First-principles data

compound; space group; system; method; remark; result
Zn on Al's site near the interface of amorphous Al2O3 on amorphous InGaZnO4; -; 4.9 Å into the amorphous Al2O3 from interface 2, at a site bonded to 5 O; DFT-HSE06; "one site in one model; this method missed its lab check"; isotropic O-17 hyperfine coupling constant of the atom with the largest spin density, charge state 0 -51.8 MHz
C-for-Si substitutional defect at the coincidence heterointerface between C54 TiSi2(001) and bcc Ta(110); -; solute coverage of one atom per 1.18 nm², 6 surface cells matched to 15, twisted by 10.7°, Ta under 1.6% and 0.2% strain, shortest axis taken as a and longest as c; DFT-PBEsol; "the same calculation in r2SCAN missed its lab check; an idealized interface, with no sites tried inside the Ta; a lower, rearranged form isn't counted; the conductor would break within itself first"; Rice-Wang change in cleavage work per impurity atom (negative when embrittling), impurity left on the Ta side of the cleaved interface -0.85 eV
OH-terminated amorphous InGaZnO4 (6.9 OH nm⁻²); -; "band of the C-C stretch of CH3 bonded to C (mixed with the rock of CH3 bonded to C; the higher in wavenumber of 2 such; one mode per cell) at the reacting site after the step O-AlMe(OiPr)* + H2O → O-Al(OH)(OiPr)* + CH4 (earlier: AlMe2(OiPr) monomer binds at O-H and loses Me as CH4), supercell cross-section 1.2 nm²"; r2SCAN+rVV10; "such values missed their lab check in r2SCAN+rVV10; one small patch, and a learned potential made the glass; the product may have lower forms"; "harmonic vibrational frequency 1161 cm-1; harmonic band position after H → D exchange 923 cm-1"
IrCl(CO)3 + SiH2Cl2 → Ir(SiH2Cl)Cl2(CO)3 (gas phase, oxidative addition); -; -; ωB97M-V//ωB97X-D3(BJ); this method missed its lab check on activation energies; enthalpy of the singlet transition state relative to the separated reactants at 298 K 100.5 kJ mol⁻¹
MoI4(a) → MoI3(a) + I(a) on the Mo(110) surface with a preadsorbed zinc density of 14.3 atoms/nm²; -; cell cross-section 1.12 nm^2; harmonic transition-state theory on rev-vdW-DF2; "this method missed its lab check on clean surfaces' barriers; may be too fast, as any rise to the separated fragments isn't counted"; "log10 k_fwd (s⁻¹) at 200 °C 8.8; log10 k_fwd (s⁻¹) at 300 °C 9.5; log10 k_fwd (s⁻¹) at 400 °C 9.9; log10 of the reaction probability per incident gas molecule at 300 °C 0.0"
cubic Y2O3; Ia-3; Si on Y's site next to Zr on Y's site, charge 0, C1 symmetry; RPBE at r2SCAN's lattice; -; mean Si–O distance (defect Si to 3 O neighbours) 1.716 Å
amorphous In-Ga-Zn oxide (In:Ga:Zn = 3:2:1); -; "Ga atom (with a share of the trapped electrons; neighbours O at 1.86, 1.93 and 2.14 Å; nearest metal Zn at 2.33 Å; 1.82 Å from the defect) at an O vacancy holding one H (charge -1; as H on metal; the missing O was bonded to 1 In, 1 Ga and 2 Zn; nearest metals Ga at 1.8 Å, Zn at 1.8 Å, In at 2.4 Å, Zn at 2.4 Å and Ga at 2.6 Å)"; LAK ΔSCF on r2SCAN geometries; "not checked against measurements; a learned potential made the glass; it may ionize in a larger cell; metals trap two of the electrons, and in HSE06 such forms are almost never as stable as charge +1; without the cell's charged background, about 0.2 eV higher per unit of positive charge"; ΔBE(Ga 2p) relative to the Ga mean in the defect-free film -0.69 eV
Ta at the Σ9 (111)/(-1-15)[1-10] asymmetric tilt grain boundary in fcc Cu; -; one solute atom per 1.00 nm²; DFT-PBEsol; only its sign in r2SCAN was checked against measurements; solute-induced change in the work of separation per solute atom in the Rice-Wang model, lowest-energy site on either fracture surface (negative = embrittling) 0.27 eV